Calculated properties

With PBEsol, we obtain for the band of the O-H stretch of weakly hydrogen-bonded OH bonded to Si (one mode per cell) at the reacting site after the step O-HfCl3* + MeNH2 → O-HfCl2(NHMe)* + HCl (earlier: HfCl4 binds at O-H and loses Cl as HCl) on α-cristobalite SiO2(101) with 4.9 single silanols per nm² (1.6 nm² cell) (remark: not checked against measurements; another conformer than in r2SCAN+rVV10; the product may have lower forms; rough, from few k-points) an IR intensity per cell summed over both in-plane directions of 65 km/mol.
With RPBE, we obtain for P diffusion in fcc Rh along the Σ3 (112) symmetric tilt grain boundary with tilt axis [1-10] (remark: the same calculation in r2SCAN missed its lab check) a migration energy of the substitutional phosphorus–rhodium vacancy complex along [1-10] of 0.54 eV, a migration energy of the substitutional phosphorus–rhodium vacancy complex along [11-1] of 0.83 eV, an energy barrier for P interstitial or interstitialcy migration along [1-10] of 1.10 eV and an energy barrier for P interstitial or interstitialcy migration along [11-1] of 2.80 eV.
Calculations on 3C-SiC (F-43m) with Pb on 3.12% of the C sites (1.5×10²¹ cm⁻³) (periodic array of neutral dopants, at the undoped r2SCAN lattice, no spin-orbit coupling) with HSE06 on r2SCAN geometries (remark: not checked against measurements; the valence band edge is ill-defined) yield a computed average energy of the lowest dopant band in the gap above the VB edge of 0.56 eV, a computed lower edge of the lowest in-gap impurity band relative to the VBM of 0.56 eV, a computed maximum energy of the lowest defect band in the gap above the valence band edge of 1.29 eV, an occupation of the lowest impurity band in the band gap of 100 %, a share on Pb of the lowest impurity band in the gap of 34 % and a weight on atoms neighboring Pb of the lowest impurity band in the band gap of 24 %.
Calculations on the reaction Al(N(CH3)2)3* → Al(N(CH3)2)2* + N(CH3)2* on Al-terminated RuAl(100) precovered with 1.9 Me-amd per nm² (1.61 nm² cell, Me-amd: N,N'-dimethylacetamidinate) with rev-vdW-DF2 (remark: this method missed its lab check on clean surfaces' barriers) yield a barrier height from the adsorbed reactant to the transition state of 0.84 eV, an energy of the activated complex relative to the reactant in the gas phase of -1.80 eV and a coverage-induced shift of the transition-state energy from its clean-surface value, both relative to the gas phase of 0.37 eV.
Calculations on a C atom (in C4H13HfN2O; bonded to 3 H and N; one of 4 alike) of the adsorbed product of the step O-Hf(NMe2)3* + H2O → O-Hf(NMe2)2(OH)* + HNMe2 (earlier: Hf(NMe2)4 binds at O-H and loses NMe2 as HNMe2) on (0001)-oriented hexagonal La2O3 with a hydroxylated surface carrying 10.0 OH sites per nm² (surface coverage 0.83 nm⁻²) with r2SCAN ΔSCF on r2SCAN+rVV10 geometries (remark: its lab check passed, but had no case like this; one of several forms of this termination; the surface is metastable, as it has a lower form; the product may have lower forms; a little less sure, as it converged slowly) yield a C 1s BE (vs. E_vac of the adsorbate-free surface, one-point calibration to experiment) of 288.96 eV.
Calculations on gaseous Cr(CO)5(NH3)⁺ (doublet, cation of: amminepentacarbonylchromium) with ωB97X-D3(BJ) yield a net atomic charge of chromium in the Hirshfeld scheme of 0.30 e, an algebraically smallest Hirshfeld charge of an individual carbon monoxide ligand of 0.08 e, a most positive Hirshfeld charge on a single CO ligand of 0.10 e, a q_Hirshfeld(NH3) of 0.29 e, a Hirshfeld atomic spin population of chromium of 0.89 and a minimum Hirshfeld spin population on a single CO ligand of 0.01.
Calculations on a Ga atom (with a share of the trapped electrons; neighbours O at 1.86, 1.87 and 2.00 Å; nearest metal In at 2.68 Å; 2.76 Å from the defect) at interstitial H (charge -1; as a hydroxyl; nearest metals Zn at 2.6 Å, In at 2.8 Å, Ga at 2.8 Å, In at 2.8 Å and Zn at 2.9 Å) in amorphous In-Ga-Zn oxide (In:Ga:Zn = 3:1:2) with LAK ΔSCF on r2SCAN geometries (remark: not checked against measurements; a learned potential made the glass; it may ionize in a larger cell; metals trap two of the electrons, and in HSE06 such forms are almost never as stable as charge +1; without the cell's charged background, about 0.2 eV higher per unit of positive charge) yield a Ga 2p BE shift vs. mean Ga BE of the defect-free film of -0.97 eV.
With LC-ωPBE-D3(BJ)/SMD//B3LYP-D4, we obtain for the aqueous-phase reaction Ge(SiH3)2(OH)-GeH3 + HF2⁻ (Ge–Ge cleavage, SiGe cluster model) (3 more waters included explicitly, 1 mol dm⁻³ etchant, proceeds directly with no adduct) (remark: this method missed its lab check; the change with temperature is unreliable; ωB97M-V's barriers for Ge and SiGe are far above those from measured etch rates) a log10 k (Eyring, per bond, k in s⁻¹, 80 °C, 1 M etchant) of -10.5.
With harmonic transition-state theory on RPBE//rev-vdW-DF2, we obtain for *MoOF4 → *MoOF3 + *F on CH3*-precovered Mo(110), 7.1 CH3* nm⁻² (surface cell area 1.12 nm²) (remark: the layer rearranges into a higher form than its reference, and a lower one may exist; the barrier may be too high, as the path starts above the reactants' lowest state; may be too fast, as any rise to the separated fragments isn't counted; the reactant is unbound in this method, so this means little) a base-10 logarithm of the forward reaction rate constant in s⁻¹ at 200 °C of 8.2, a base-10 logarithm of the forward reaction rate constant in s⁻¹ at 300 °C of 9.0 and a base-10 logarithm of the forward reaction rate constant in s⁻¹ at 400 °C of 9.6.
With r2SCAN, we obtain for interstitial W in amorphous SiO2 (charge q = +1, EF − E_VBM = Eg/2, mean of the per-cell minimum-energy sites) (remark: not checked against measurements; a learned potential made the glass) a solution energy relative to bulk W of 5.59 eV and a solution energy with a gas-phase W atom as reference of -2.34 eV.
Calculations on gaseous InH2(NiPr2) (name: (diisopropylamido)dihydridoindium) with G0W0@ωB97X-D3(BJ)//ωB97X-D3(BJ) (remark: not checked against measurements) yield a negative of the energy of occupied level 2 relative to vacuum, counted from the highest, degenerate levels grouped of 10.2 eV, a negative of the energy of occupied level 3 relative to vacuum, counted from the highest, degenerate levels grouped of 10.5 eV, a negative of the energy of occupied level 4 relative to vacuum, counted from the highest, degenerate levels grouped of 11.7 eV, a negative of the energy of occupied level 5 relative to vacuum, counted from the highest, degenerate levels grouped of 12.0 eV, a negative of the energy of occupied level 6 relative to vacuum, counted from the highest, degenerate levels grouped of 12.5 eV and a negative of the energy of occupied level 7 relative to vacuum, counted from the highest, degenerate levels grouped of 12.7 eV.
With optB88-vdW//rev-vdW-DF2, we obtain for cyclo[C(CH2)CCCHCH(O)]* + * → cyclo[C(CH)CCCHCH(O)]* + H* over Ir(100) (remark: not checked against measurements) a reaction energy at infinite separation of the adsorbed species of 0.34 eV.
With PBEsol on r2SCAN geometries, we obtain for an extra Ga atom in amorphous Pd80Si20 (relaxed from the largest voids, mean over sites) (remark: not checked against measurements; a learned potential made the glass) a solution energy relative to bulk Ga of -1.06 eV.
Calculations on Co (space group P63/mmc) (under (11-22)[11-2-3] shear, all other stress components relaxed) with RPBE (remark: the same calculation in PBEsol missed its lab check; the functionals may not fail in the same way) yield an ideal shear strength (ISS) taken as the first peak in true stress of 7.84 GPa.
Calculations on Ca on Ga's site next to interstitial Li in beta-Ga2O3 (space group C2/m) (charge +1, spin 1/2, on the Ga site with 6 O at a mean 2.00 Å, about C1 symmetry, nucleus: O with 3 Ga at 1.84 to 1.97 Å, 2.78 Å from the atom with the most spin) with r2SCAN on HSE06 geometries yield a nuclear quadrupole coupling constant of ¹⁷O of 3.40 MHz and an atomic spin population (Voronoi partitioning) of 0.105 electrons.
With TASK on r2SCAN+rVV10 geometries, we obtain for an orthorhombic (Pca2_1) ZrO2(001) ferroelectric capacitor with Ti(0001) electrodes at zero bias (8 cation layers, hexagonal close-packed Ti strained into lattice match with the film, sharp-interface monodomain model, P relative to Fm-3m fluorite) (remark: the same calculation in r2SCAN+rVV10 missed its lab check; includes any change in the interface's bonding) a ΔφBn on switching P from pointing toward the electrode to pointing away from it of 0.39 eV.
With HSE06 on r2SCAN+rVV10 geometries, we obtain for zinc blende AlN with Mg on 25% of the cation sites and Zr on 25% of the cation sites (stress-free, one quasi-random Al24Mg12Zr12N48 cell) (remark: not checked against measurements) a VBO vs. wurtzite phase, anion-site alignment of -0.29 eV and a CBM offset from the wurtzite phase with alignment at the anions of -0.67 eV.
Calculations on Ni(CO)4* dissociation to Ni(CO)3* + CO* on Ni2Al3(10-11)-Al with rev-vdW-DF2 (remark: this method puts whole depositions too far uphill; a bond is so stretched that an adsorbate may be little more than its pieces) yield a reaction energy at infinite separation of the adsorbed species of -0.70 eV.
Calculations on Hf(NH2)Br3(ads) → HfBr3(ads) + NH2(ads) on mixed-terminated (Hf/N) HfN(100) with optB88-vdW//rev-vdW-DF2 (remark: this method puts whole depositions too far uphill) yield a reaction energy at infinite separation of the adsorbed species of 1.34 eV.
Calculations on the reaction Si-H + HBr → Si-Br + H2 of one molecule with one Si-H bond in hydrogenated a-Si containing 10 atomic percent hydrogen (represented by H12Si108) (at one 1.49 Å bond picked for a low transition state, with the attacked Si bonded to H at 1.49, Si at 2.32, Si at 2.32 and Si at 2.35 Å, and the leaving H to 1 Si, in the product) with r2SCAN+rVV10 (remark: a learned potential made the glass) yield a Bader charge on Si at the site of attack of 0.18 e and a Bader effective charge of the Br atom originating from the molecule of -0.64 e.
With LAK with a full core hole on r2SCAN geometries, we obtain for an O atom (neighbours Ga at 1.89 Å (which has 5 O), In at 2.06 Å (6 O), In at 2.25 Å (5 O)) in amorphous In-Ga-Zn-O (In:Ga:Zn = 2:2:1) (defect-free quenched configuration #6, spectral broadening 1 eV, measured ZnO peak used as the energy calibration standard) (remark: such values missed their lab check; a learned potential made the glass) an O K-edge XANES onset energy at σ = 0.25 Mb of 531.33 eV, an intensity-weighted mean energy of the O K-edge absorption (528–548 eV) of 538.38 eV, a X-ray absorption peak energy Ep (O K edge, 1st of 3 peaks) of 532.9 eV, an E_peak (O K-edge XAS, 2nd of 3 peaks) of 536.0 eV and an O K-edge absorption peak energy (3rd of 3 peaks) of 539.6 eV.
Calculations on a Zn–vacancy defect pair (Zn_Ga–V_Ga) in zinc-blende AsGa (space group F-43m) (spin-polarized, total moment 0 μB at charge state -2 and 1 μB at charge state -3) with HISS (remark: the same atoms are lower as another defect; the spin is unsure; a lower electronic state was found; the pair isn't bound at some charges; such values missed their lab check) yield a vertical defect-to-conduction-band transition energy, initial charge -3 of 1.26 eV and an Eem^vert (h⁺ capture, initial q = -3) of 0.45 eV.
With r2SCAN, we obtain for Mg on Si's site next to Mg on Si's site in 4H-SiC (space group P63mc) (on the hexagonal site of Si and the quasi-cubic site of Si, net spin 5 μB at charge +1 and 4 μB at charge 0, in a metastable form at charge 0) (remark: the spin is unsure; one charge would lose its carrier to a band; this method missed its lab check) a (+/0) charge transition level above the VBM of 0.00 eV and a (+/0) charge transition level below the CBM of 2.61 eV.
Calculations on a Zn atom (bonded to 4 O; 3.80 Å from the defect) at an O vacancy holding one H (charge -1; as H on metal; the missing O was bonded to 3 Ga; nearest metals Ga at 1.8 Å, Ga at 1.8 Å, Ga at 2.5 Å, Ga at 3.4 Å and Ga at 3.7 Å) in amorphous Ga-Zn-O with Ga:Zn = 5:1 with HSE06 on r2SCAN geometries (remark: such values missed their lab check; a learned potential made the glass; metals trap two of the electrons) yield a ⁶⁷Zn quadrupole coupling C_Q (eQV_zz/h) of 49.2 MHz.